Calculated properties

formula	case	method	remark	change in E_ads with respect to the pristine surface (positive = less strongly bound) [eV]
Mo(PhEt)2 adsorbed on Mo(110) precovered with 0.6 PhEt per nm²	1.75 nm² cell, PhEt: ethylbenzene	rev-vdW-DF2	this method missed its lab check on clean surfaces	0.11
adsorbed SiH3Cl on NiSi(111) (mixed Ni/Si termination, Ni precoverage 7.8 nm⁻²)	1.16 nm² cell	rev-vdW-DF2	this method missed its lab check on clean surfaces; an adsorbed state may be short-lived; it may split as it lands; it binds differently on the clean surface	-1.15
adsorbed SiHCl3 on tetragonal MoSi2(112) (Si termination, 19.4 Mo/nm² preadsorbed)	1.24 nm² cell	r2SCAN+rVV10//rev-vdW-DF2	the same calculation in rev-vdW-DF2 missed its lab check on clean surfaces; an adsorbed state may be short-lived; it may split as it lands; it binds differently on the clean surface	-0.87
Sc(MeCp)3 adsorbed on Al/Sc-terminated Al3Sc(111) precovered with 6.9 CH3 per nm²	2.03 nm² cell	optB88-vdW//rev-vdW-DF2	the same calculation in rev-vdW-DF2 missed its lab check on clean surfaces; it binds differently on the clean surface	0.90